Calculated properties

Zn substituting for Pt in Y2Pt in Pnma (1 in 8) was studied in GGA-PBEsol, where its energy of substitution equals 2.2 eV.
Within GGA-PBEsol, S_O (site 5 of 5) in NaTePO5 in No. 2 (1 in every 20 substituted) is found to have an energy of substitution of 3.4 eV.
Re_Ga in chalcopyrite copper gallium sulfide (1 in every 8 substituted) was studied in MACE-MPA-0 (machine-learned potential), where its energy of substitution equals 3.0 eV.
S_N in Al4NPAs2 in No. 25 (1 in every 4 substituted) was studied in GGA-PBEsol, where its energy of substitution equals -0.5 eV.
Within HSE, Cu substituting for Ni (12-fold site) in ZrNi12 in C2/m (1 in 24) (remark: doubtful: it includes the strain energy of another functional's geometry) is found to have an energy of substitution of 0.4 eV.
Si_O in Mg2GeO4 (magnesium orthogermanate) in No. 227 (1 in every 32 substituted) was studied in r²SCAN+rVV10, where its energy of substitution equals 10.4 eV.
Mg substituting for In in Ag5ZnIn in P4/mmm (1 in 4) was studied in GGA-PBEsol, where its energy of substitution equals -0.4 eV.
Hf_Ta (site 3 of 4) in NbTa4N5 in No. 8 (1 in every 12 substituted) was studied in r²SCAN+SOC, where its energy of substitution equals -0.1 eV.
Within PET-OMat-S (machine-learned potential), Zn_Rh in Al2Rh4FeMn in No. 123 (1 in every 16 substituted) is found to have an energy of substitution of 1.1 eV.
Ti_V in VCaNaO4 in No. 63 (1 in every 4 substituted) was studied in r²SCAN, where its energy of substitution equals 1.6 eV.
Within GGA-PBEsol, Al_Ga in GaCu3Sc2 in No. 166 (1 in every 4 substituted) is found to have an energy of substitution of 0.1 eV.
Within r²SCAN, Pb_Hf in HfGeO4 (hafnium germanate) in No. 15 (1 in every 4 substituted) (remark: doubtful) is found to have an energy of substitution of 9.3 eV.
Al substituting for Zn (site 1 of 3) in RhPd4Zn5 in P4/mmm (1 in 20) was studied in r²SCAN, where its energy of substitution equals -0.6 eV.
Sc_Cd in CdAs2 (cadmium diarsenide) in No. 98 (1 in every 8 substituted) was studied in r²SCAN, where its energy of substitution equals -0.8 eV.
Ba_Sr in BiScSr2O6 in No. 14 (1 in every 8 substituted) was studied in r²SCAN, where its energy of substitution equals 0.2 eV.
Within PET-MAD-S 1.6 (machine-learned potential), Lu_La in FeRuLaP2 in No. 119 (1 in every 5 substituted) is found to have an energy of substitution of 1.3 eV.